Simulation summary

Calculations on Ge2Bi2Se5 (space group Cm) with HSE06 yield a computed band gap of 0.77 eV. With LDA, we obtain for the (110) surface of AgI (space group Fm-3m) (8.5 Å film) a computed band gap of 1.06 eV. Measurements on bulk AgI (phase not stated) find a band gap of 2.9 eV (approximate).